Formula	Symmetry	System	Functional	Remark	Result
octafluorocyclobutane adsorbed on bare anatase TiO2(101)	-	coverage 0.86 per nm², intact	r²SCAN+rVV10	not checked against measurements	binding energy to the surface (negative if bound) -0.51 eV
aqueous cleavage of the Si-O bond of Si(OH)3-OAs(OH)2 (a cluster model of arsenic-doped oxide) by water (helped by H3PO4)	-	3 further explicit waters, etchant at 1 mol/L, associative path	ωB97M-V/C-PCM//B3LYP-D4	this method missed its lab check	Gibbs free energy of the reactant complex relative to the separated reactants at 25 °C 37.9 kJ mol⁻¹; Gibbs free energy of the first intermediate (adduct) relative to the separated reactants at 25 °C 49.5 kJ mol⁻¹; G(TS2) − G(separated reactants) for H transfer at 25 °C 76.4 kJ mol⁻¹; relative Gibbs energy of the adduct INT2 (25 °C, separated reactants as zero) 82.2 kJ mol⁻¹; G_rel of TS3 (breaking Si···O bond, 2 H transfers, zero at separated reactants, 25 °C) 79.7 kJ mol⁻¹; Gibbs free energy change from the separated reactants to the product complex at 25 °C 38.6 kJ mol⁻¹
the aqueous cleavage of the Si-Si bond of SiF-Si across the dimer of a nine-atom cage cut from Si(100) and capped with H (a cluster model of silicon) by OH⁻	-	3 further explicit waters, etchant at 1 mol/L, associative path	LC-ωPBE-D3(BJ)/SMD//B3LYP-D4	this method missed its lab check	Gibbs free energy change from the separated reactants to the product complex at 25 °C -94.9 kJ mol⁻¹
ruthenium	#194	step edge parallel to [1-210] (vicinal tilt toward (10-10)) between (10-11) terraces, unreconstructed, terrace ending in a close pair of planes, one layer high, from the vicinal (40-43) surface with terraces 18.2 Å wide, second lowest-energy edge termination in PBEsol, whose least coordinated atom is Ru with 6 neighbours	r²SCAN+rVV10 on rescaled PBEsol geometries	run without spin, though a magnetic state lies lower; such dipoles came out smaller than the few measured ones	step dipole moment per repeat unit (positive when it reduces the work function) 0.328 D
polar orthorhombic (Pca21) HfO2 with Nd on 12.5% of the cation sites and compensating vacancies on 3.12% of the O sites	-	stress-free, one quasi-random Hf28Nd4O62 cell, single domain, axis 1 the long one and 3 along the polarization as counted from fluorite	r²SCAN+rVV10	the polar phase is strongly distorted	clamped-ion term e33^(0) 0.42 C/m2; internal-strain contribution to the piezoelectric constant e33 -0.81 C/m2; frozen-ion elastic constant C33 448 GPa
SiOCH model surface of methylated a-SiO2 (2.8 Si-CH3/nm², 1.4 OH/nm²)	-	reaction OH* + MeSO3H → O3SMe* + H2O (MeSO3H = methanesulfonic acid), 1.45 nm² cell, gas at 10 Pa	transition-state theory on ωB97M-V//r²SCAN+rVV10	not checked against measurements; one patch of a glass that a learned potential made; the slab may have a lower form	Arrhenius activation energy for product desorption into the gas phase at 250 °C 0.26 eV; log10 of the rate coefficient for desorption of the gaseous product in s⁻¹ at 250 °C 11.7
H–Si(111) (one Si–H bond per surface Si)	-	band of the torsion of CH3 bonded to C (mixed with the Hf-N stretch of N bonded to two C and Hf; torsion of CH3 bonded to N; one mode per cell) at the reacting site after the step Si-H* + Hf(NEtMe)4 → Si-Hf(NEtMe)3* + HNEtMe, 1.2 nm² cell	rev-vdW-DF2	the product may have lower forms	band position (harmonic approximation) 294 1/cm
bare Ir(111)	-	C atom (bonded to 3 H and Ga; C-Ga 1.95 Å; one of 2 alike) of intact adsorbed GaMe3, coverage 0.98 per nm²	r²SCAN on r²SCAN+rVV10 geometries	at best metastable, as a reacted form is lower	ground-state q_Bader(C) -0.39 e; Bader charge on core-ionised C, counting the hole's positive charge -1.24 e; number of electrons gained by the adsorbate on core-hole formation from Bader analysis, which overestimates the charge transfer 0.33; peak-to-peak variation of the initial-state carbon 1s shift among like atoms 0.22 eV
a Si dangling bond (backed by three Si) near the interface of HfO2/SiO2 on Si(001)	-	0.4 Å into the Si from interface 1, the upper (001) face of Si against SiO2, total charge +1, reaction: Si-H + H on an anion → bare Si + H2	HSE06 + transition-state theory with a kT/h prefactor	one path at one site in one model; the reactants have a lower arrangement; this method missed its lab check	log10 kf (kf in s⁻¹, ZPE-corrected) at 125 °C 0.4; log10 kf (kf in s⁻¹, ZPE-corrected) at 400 °C 5.7
a-Si3N4 with 4.3 NH2/nm² and 4.3 NH/nm²	-	reaction N-[C3H7Cl2Si]* + Hf(NMe2)4 → N-Hf(NMe2)3* + [C3H7Cl2Si]NMe2 (Hf(NMe2)4 = tetrakis(dimethylamido)hafnium) at a full inhibitor layer of trichloro(propyl)silane (bound by Si(nPr)Cl3 + H* → SiC3H7Cl2* + HCl; 2.6 per nm²), less one molecule per cell,, 1.16 nm² cell	optB88-vdW//r²SCAN+rVV10	not checked against measurements; a higher saddle may lie on the way; from a constrained structure, not a true saddle; its edge-sharing tetrahedra may be unusually reactive; one patch of a glass that a learned potential made; the slab has a lower form	transition-state level, with the zero of energy at the separated reactants 2.05 eV; activation energy from the adsorbed state 2.92 eV
amorphous Al2O3 with 7.2 OH per nm²	-	reaction O-H* + MoOCl4 → O-MoOCl3* + HCl at a full inhibitor layer of bis(dimethylamino)dimethylsilane (bound by SiMe2(NMe2)2 + H* → SiC4H12N* + C2H7N; 1.8 per nm²), less one molecule per cell,, 1.11 nm² cell, gas at 10 Pa	transition-state theory on HSE06-D3(BJ)//r²SCAN+rVV10	not checked against measurements; one patch of a glass that a learned potential made; the slab has a lower form; with estimated vibrations	kB T² d ln k/dT for the reaction from the adsorbed state at 400 °C 0.29 eV; base-10 logarithm of the unimolecular rate constant from the adsorbed state in s⁻¹ at 400 °C 11.0; log10 of the reaction probability at 400 °C 0.0
amorphous In-Ga-Zn oxide (In:Ga:Zn = 1:1:2)	-	Zn atom (bonded to 4 O and 1 H; to 4 O without the defect; 2.06 Å from the defect) at interstitial H (charge -1; as H on metal; nearest metals Ga at 1.6 Å, Zn at 2.1 Å, Ga at 2.6 Å, Zn at 2.7 Å and Ga at 3.1 Å)	r²SCAN	such values missed their lab check; a learned potential made the glass; usually not the lowest form at this charge	⁶⁷Zn NMR quadrupolar coupling parameter C_Q 16.2 MHz; quadrupolar asymmetry 0.67
Sc(CH3)Br2(ads) → ScBr2(ads) + CH3(ads) on mixed-terminated (Al/Sc) Al3Sc(111)	-	-	harmonic transition-state theory on RPBE//rev-vdW-DF2	-	log10 kf(200 °C) in s⁻¹ 6.4; log10 kf(300 °C) in s⁻¹ 7.6; log10 kf(400 °C) in s⁻¹ 8.4; log10 of the reverse reaction rate per site in s⁻¹ at unit coverages and 300 °C 8.8
Al_BV_N in an unsupported honeycomb BN monolayer (h-BN)	-	-	r²SCAN+rVV10	not checked against measurements	formation energy when neutral (from fcc Al, α-B and N2 gas) 7.50 eV
the aqueous oxidation of the Si-Si bond of SiH2(OH)-SiF3 (a cluster model of silicon) by HO2⁻	-	3 further explicit waters, etchant at 1 mol/L, multistep oxidation	DLPNO-CCSD(T)/CBS//B3LYP-D4 plus ωB97M-V/SMD solvation	this method missed its lab check	Gibbs free energy of the reactant complex relative to the separated reactants at 25 °C -21.4 kJ mol⁻¹; relative Gibbs free energy of TS1 (Si-O bond forming and 3 H transfers, 25 °C, separated reactants set to zero) 6.2 kJ mol⁻¹; G_rel (intermediate, scissile bond intact, 25 °C, zero at separated reactants) -58.1 kJ mol⁻¹; G(TS2) − G(separated reactants) at 25 °C (TS2: Si–O formation, Si–Si and O–O cleavage, 3 H transfers) -34.3 kJ mol⁻¹; Gibbs free energy change from the separated reactants to the product complex at 25 °C -655.3 kJ mol⁻¹
SiH3 adsorbate on the Si termination of CoSi2(111) with an existing CH2CHCH2 adlayer (6.3 CH2CHCH2 nm⁻²)	-	1.12 nm² cell	rev-vdW-DF2	the surface itself rearranges; the layer rearranges into a higher form than its reference, and a lower one may exist; the search may have missed a lower arrangement of the layer	sum of net atomic Bader charges over the adsorbate -0.02 e; adsorbate-induced work function change 0.17 eV; highest-frequency harmonic mode of the adsorbate 2244 1/cm
C substituting for Se in freestanding pentagonal-structured monolayer PdSe2	-	-	r²SCAN+rVV10	a lower bound, as the guest's own compounds aren't counted; not checked against measurements	formation energy for q = 0, Se-rich, with μ_C set by graphite 3.24 eV; formation energy for q = 0, Pd-rich, with μ_C set by graphite 2.99 eV
P21/c monoclinic phase of ZrO2 with Ge dopants occupying 6.25% of cation sites	-	clamped to the polar phase's (001) plane at -2% biaxial strain, in its own lowest orientation, one quasi-random Zr30Ge2O64 cell	r²SCAN	not checked against measurements	direction-averaged clamped-strain static permittivity 19.6; static relative permittivity perpendicular to the film plane, strain held fixed, long axis along the normal and twofold axis lying in the plane 16.5; ε∞ (mean) 4.85; lowest principal static dielectric constant at constant strain 16.3; median principal value of the static relative permittivity tensor, constant strain 21.0; greatest principal value of the static relative permittivity tensor at zero strain change 21.4
lanthanum interstitial in amorphous W2N	-	relaxed from the largest voids, mean over sites	RPBE on r²SCAN geometries	not checked against measurements; a learned potential made the glass	solution energy relative to bulk La -1.27 eV
atomic F on the Si-terminated C54-TiSi2(111) surface	-	axes a < b < c, 1.5 F atoms/nm², most stable site	BEEF-vdW on rescaled rev-vdW-DF2 geometries	the same calculation in rev-vdW-DF2 missed its lab check on pure metals; the clean surface is partly reconstructed	adsorption energy (F taken from gaseous HF minus ½ H2, negative if exothermic) -1.18 eV
m-ZrO2(-111), initially bare, θ(HF) = 10.5 nm⁻²	-	removal of one surface atom as H2O(g), 1.33 nm² cell	rev-vdW-DF2//r²SCAN+rVV10	not checked against measurements; a rebuilt layer, which a real surface needn't reach; an upper bound	energy required for removal at the least strongly held site found, any ligands being taken from the surface 0.93 eV
layer of adsorbed (CH3)3CN on silicon-terminated Mo5Si3 (110)	-	1.68 nm² cell	optB88-vdW//rev-vdW-DF2	not checked against measurements	mean formation energy per adsorbate at 4.2 per nm², referenced to CH4(g), NH3(g) and H2(g) 2.05 eV
gas-phase dissociative electron attachment e⁻ + RhMeF2 → RhF2⁻ + CH3	-	-	CCSD(T)//ωB97X-D3(BJ)	not checked against measurements	thermodynamic energy threshold E_thr at 0 K -0.76 eV
neutral He atom interacting with a neutral Kr atom in vacuum	-	lowest electronic state found, the interaction energy over the bare nuclei's repulsion	scalar-relativistic r²SCAN	this method missed its lab check on noble gases' repulsion below 80 eV	screening function φ(0.7 Å) 0.0494; screening function φ(0.8 Å) 0.0377; screening function φ(0.9 Å) 0.0301; screening function φ(1 Å) 0.0246; screening function φ(1.1 Å) 0.0200; screening function φ(1.2 Å) 0.0161